Relaxed structures from a DFT study of an ordered monolayer of the thiol C18H38S (R-SH → RS* + H*, R = octadecyl, H* on a surface anion) on bare MgO(100)

They can include metastable forms, forms that only their symmetry keeps from distorting, and reference structures, such as a clean host or a free molecule. Many lattices were held, and may come from another functional. Learned potentials proposed many of the starting structures, and made any amorphous part.

A slab (36 C, 76 H, 21 Mg, 21 O and 2 S atoms), relaxed in rev-vdW-DF2 with the first 14 atoms held:
156
Lattice="-8.8991 2.9664 0 -2.9664 -5.9328 0 0 0 48" pbc="T T F"
O -4.468 -4.457 1
Mg -8.917 -2.973 1.04
Mg -5.951 -2.973 1.04
Mg -2.985 -2.973 1.04
O -10.401 -1.491 1
O -7.435 -1.491 1
O -4.468 -1.491 1
O -1.502 -1.491 1
Mg -8.917 -0.007 1.04
Mg -5.951 -0.007 1.04
Mg -2.985 -0.007 1.04
Mg -0.018 -0.007 1.04
O -7.435 1.476 1
O -4.468 1.476 1
Mg -4.465 -4.448 3.103
O -8.915 -2.972 3.139
Mg -7.44 -1.486 3.144
Mg -4.473 -1.502 3.14
O -8.921 -0.005 3.15
O -5.948 -0.006 3.13
Mg -7.432 1.468 3.136
Mg -4.465 1.48 3.147
O -5.946 -2.991 3.161
O -2.996 -2.984 3.168
Mg -10.402 -1.481 3.159
Mg -1.5 -1.498 3.153
O -2.97 0.006 3.153
O -0.03 0.003 3.151
Mg -8.921 -2.973 5.244
O -4.491 -1.493 5.201
Mg -3.051 -0.062 5.246
Mg -5.956 0.002 5.238
O -7.4 1.473 5.248
Mg -8.855 2.892 5.238
Mg -6.013 -2.904 5.317
O -10.428 -1.508 5.275
O -7.446 -1.486 5.27
O -1.492 -1.46 5.271
Mg -8.903 -0.028 5.326
O -4.453 1.477 5.298
O -4.487 -4.543 5.381
Mg -2.913 -2.91 5.362
H -4.436 -4.192 6.36
S -4.248 -2.794 7.766
S -9.066 0.464 7.905
H -1.491 -2.787 8.069
H -8.429 -2.602 8.057
H -1.556 0.148 8.487
H -7.255 -0.619 8.946
H -9.878 -2.242 9.027
C -8.774 -2.165 9.014
C -8.343 -0.705 9.106
H -2.874 -4.054 9.309
C -3.954 -3.831 9.252
C -4.721 -5.144 9.368
H -5.811 -4.954 9.379
H -5.413 0.961 9.432
H -1.876 -1.923 9.982
H -4.183 -3.199 10.129
H -7.077 -2.94 10.113
H -8.557 -0.311 10.113
C -8.181 -2.947 10.193
C -5.713 1.548 10.323
H -6.821 1.551 10.337
H -0.216 -0.104 10.582
C -1.313 0.051 10.638
C -1.979 -1.299 10.885
H -5.442 -1.172 10.929
H -3.067 -1.167 11.031
H -8.423 -2.407 11.13
H -10.567 -1.071 11.334
H -4.442 -5.226 11.516
C -5.186 0.874 11.593
H -4.079 0.862 11.567
H -6.811 -0.533 11.848
C -5.703 -0.548 11.807
H -9.168 0.923 11.98
C -1.373 -2.031 12.085
C -1.875 -3.462 12.257
H -2.977 -3.459 12.362
H -5.463 -3.237 12.403
H -5.457 1.493 12.471
H -10.451 -3.228 12.693
H -1.571 -1.456 13.012
H -4.057 -1.224 13.045
C -5.163 -1.204 13.08
C -5.685 -2.624 13.3
H -9.049 -1.233 13.341
H -6.791 -2.604 13.379
C -10.153 -1.221 13.449
C -10.664 -2.651 13.615
H -2.868 -5.602 13.709
H -2.441 0.601 13.845
H -5.422 -0.578 13.956
H -7.441 0.549 14.1
H -10.356 -0.649 14.376
C -5.097 -3.304 14.536
H -3.992 -3.325 14.452
H -8.959 -3.407 14.716
C -5.613 -4.727 14.751
C -10.062 -3.372 14.819
H -3.751 1.226 14.85
C -7.635 1.145 15.013
H -8.737 1.184 15.117
H -2.363 -1.514 15.291
H -5.315 -2.694 15.434
H -7.384 -1.586 15.528
H -10.258 -2.779 15.735
H -3.901 -5.445 15.864
C -2.037 0.516 15.971
H -5.931 0.394 16.12
C -2.559 -0.903 16.195
C -7.034 0.434 16.225
H -3.662 -0.877 16.302
C -7.574 -0.98 16.435
H -8.676 -0.94 16.543
H -2.272 -3.623 16.748
H -5.2 -4.808 16.875
H -7.306 -3.708 16.981
H -7.225 1.037 17.135
H -0.842 -1.618 17.303
C -1.944 -1.589 17.415
H -5.866 -1.712 17.544
C -2.467 -3.005 17.648
C -6.968 -1.677 17.652
H -3.57 -2.977 17.755
C -7.5 -3.091 17.879
H -8.602 -3.056 17.985
H -11.075 -2.756 18.216
H -2.137 -0.974 18.316
H -4.278 0.126 18.462
H -7.158 -1.066 18.557
H -9.65 -0.747 18.761
C -1.853 -3.684 18.872
H -5.791 -3.811 18.996
C -6.893 -3.771 19.106
C -11.274 -2.134 19.112
H -3.477 -5.073 19.219
C -4.463 0.754 19.355
H -5.563 0.795 19.471
H -8.019 1.07 19.687
H -2.049 -3.067 19.77
H -7.08 -3.144 20.001
H -4.254 -1.972 19.957
H -9.561 -2.824 20.236
C -10.662 -2.806 20.342
H -2.754 0.024 20.461
C -3.853 0.079 20.584
C -8.218 1.708 20.565
H -9.308 1.707 20.728
C -4.417 -1.32 20.831
H -5.505 -1.279 21.011
H -10.871 -2.187 21.234
H -7.746 1.23 21.439
H -4.027 0.715 21.472
H -3.95 -1.804 21.704
